DFT results

Al$_3$AgAs$_2$Te$_2$(001) in P$\bar{4}$m2 by r2SCAN -> adsorption energy of whole CH4 in r2SCAN -0.08 eV